DFT-r2SCAN gives Zr2AuC in P63/mmc a formation energy of -0.79 eV/atom.